Calculated properties

| crystal | symmetry | theory | polycrystalline transverse sound velocity [km s⁻¹] | Debye temperature from elastic constants [K] |
|---|---|---|---|---|
| VMoNi14 | Imm2 | SevenNet-l3i5 (machine-learned potential) | 2.723 | 409.7 |